| Formula | Space group | Case | Theory | Remark | Result |
|---|---|---|---|---|---|
| MgAl2GeN4 | #31 | (010) face | r2SCAN | about 0.4 eV less on a face of like energy | semilocal ionisation energy 5.84 eV; semilocal electron affinity 1.76 eV |
| Rb3Mg2Br7 | I4/mmm | - | r2SCAN+rVV10 | - | net moment 0.0 μB/atom |
| Sr2HgS3 | #43 | (100) face | r2SCAN | - | ionization energy 4.8 eV |
| Ni5S8 | #216 | (111) face, NSP calculation | r2SCAN+rVV10 | - | surface energy 0.8 J/m2 |